Calculated properties

Calculations on a Si dangling bond back-bonded to three O atoms near the interface of SiO₂ on Si₀.₇₅Ge₀.₂₅(001) strained to Si (3.6 Å into the amorphous SiO2 from interface 2, total charge 0, reaction: Si-H → bare Si + H on a nearby anion) with r2SCAN + harmonic transition-state theory (remark: one path at one site in one model; only H's modes are counted; no tunnelling; the same calculation in HSE06 missed its lab check) yield a hydrogen/deuterium rate ratio of the forward reaction at 125 °C of 2.1, a hydrogen/deuterium rate ratio of the forward reaction at 400 °C of 1.7, a reverse H/D kinetic isotope effect at 125 °C of 3.8 and a reverse H/D kinetic isotope effect at 400 °C of 2.4.